DFT results

compound, symmetry, system, functional, computed target G0W0 bandgap for the scissors-shifted spectrum [eV]
RbBe2PS, "I4mm, tetragonal", "gap: G0W0, wavelength: 589, thickness: 500", G₀W₀@r²SCAN, 3.40
K5NaP2, "P-6m2, hexagonal", "gap: G0W0, wavelength: 589, thickness: 500", G₀W₀@r²SCAN, 1.01